formula  case  functional  remark  core-level O 1s binding energy (from the vacuum level of the adsorbate-free surface, calibrated to one measured line) [eV]  core-level O 1s binding-energy shift (relative to the substrate's own line) [eV]
(101) surface of α-cristobalite SiO2 with a single-silanol density of 4.9 nm⁻²  O atom (in Cl3GeH2HfO3; bonded to H and Ge; accepting an H bond from O, donating an H bond to O; one of 2 alike) of the adsorbed product of the step Ge-O-H* + HfCl4 → Ge-O-HfCl3* + HCl (earlier: GeCl4 binds at O-H and loses Cl as HCl, then H2O replaces the grafted group's Cl with OH, releasing HCl (three times)), surface coverage 0.61 nm⁻²  HSE06 ΔSCF on r2SCAN+rVV10 geometries  its lab check passed, but had no case like this; the product may have lower forms  537.88  -0.07